First-principles data

According to r²SCAN+rVV10, a free-standing (010) slab of polar orthorhombic (Pca21) HfO2 with 6 cation layers (polar axis c, with 2 HF taken up on each face per 26 Å² cell) (remark: not checked against measurements; sensitive to the arrangement of H; the k-mesh can miss a band edge) has an ionisation potential averaged over the two faces of 7.92 eV, an E_ea averaged over the two sides of 2.85 eV and a theoretical bandgap energy (counting any surface states) of 5.07 eV.
According to r²SCAN+rVV10, a free-standing (110) film of 10 cation layers cut from rock salt (Fm-3m) MgO (at -2% biaxial strain, bare) (remark: not checked against measurements; the k-mesh can miss a band edge) has an ionisation potential averaged over the two faces of 4.74 eV, an E_ea averaged over the two sides of 2.12 eV and a theoretical bandgap energy (counting any surface states) of 2.63 eV.